DFT results

Fe2Co3Pt (space group P4mm); PBEsol+SOC; density of states within about 0.2 eV of the Fermi energy 1.099 states/eV per atom; largest local spin magnetic moment μ_spin 2.788 μ_B; maximum absolute site-resolved orbital moment m_orb 0.078 μ_B
ordered Hf0.5Zr0.5SeTe (space group P-3m1, no. 164), +1% biaxial strain in the (0001) plane; r2SCAN+D3(BJ); density of states within about 0.2 eV of the Fermi energy 0.192 states/eV per atom; strain-induced change in total energy 2.030 meV per atom; mean in-plane normal stress in the tension-positive convention 1.036 GPa
BaZn2GaGe (space group I-4m2, no. 119), on the lattice of BaAu2GaGe; GGA-PBEsol; density of states within about 0.2 eV of the Fermi energy 0.431 states/eV per atom; orientationally averaged unscreened plasma frequency 4.327 eV; in-plane Drude plasma frequency 4.486 eV; c-axis Drude plasma frequency 3.989 eV; direction-averaged resistivity scaling figure of merit (ρ0λ) 17.52 10⁻¹⁶ Ω m²; (ρλ)_ab 16.41 10⁻¹⁶ Ω m²
Mg6AuGa (space group I4/mmm); LAK; density of states within about 0.2 eV of the Fermi energy 0.317 states/eV per atom
Cu2Al (space group Fm-3m, no. 225); BLYP; density of states within about 0.2 eV of the Fermi energy 0.425 states/eV per atom; average Fermi velocity 10.40 10⁵ m/s
MgNiO2 (space group I41/amd); GGA-PBEsol (remark: not the ground state); density of states within about 0.2 eV of the Fermi energy 0.270 states/eV per atom; spin polarisation near the Fermi level -24.77 %; largest local spin magnetic moment μ_spin 1.395 μ_B
Sn2SiC (space group P3m1, no. 156), +1% uniaxial strain along [0001]; r2SCAN meta-GGA; density of states within about 0.2 eV of the Fermi energy 0.155 states/eV per atom; average Fermi velocity 3.509 10⁵ m/s
NbB3 (space group R-3m, no. 166); WC; density of states within about 0.2 eV of the Fermi energy 0.416 states/eV per atom
RhNiCu (space group P4mm); HISS; density of states within about 0.2 eV of the Fermi energy 0.321 states/eV per atom; spin polarisation near the Fermi level -43.18 %; largest local spin magnetic moment μ_spin 1.455 μ_B
RuNiGaAl (space group Pmmm, no. 47); r2SCAN meta-GGA; density of states within about 0.2 eV of the Fermi energy 0.269 states/eV per atom; average Fermi velocity 5.636 10⁵ m/s; orientationally averaged unscreened plasma frequency 4.834 eV; direction-averaged resistivity scaling figure of merit (ρ0λ) 16.81 10⁻¹⁶ Ω m²
SrLaIr (space group P3m1, no. 156); TPSS; density of states within about 0.2 eV of the Fermi energy 0.484 states/eV per atom
Al3Sc2Au2Zn (space group P-4m2); optB86b-vdW; density of states within about 0.2 eV of the Fermi energy 0.391 states/eV per atom